Calculated properties

According to HSE, the InGa2AsSb2(100) surface [Imm2, no. 44] (film thickness 8.6 Å) has a calculated band gap of 1.42 eV.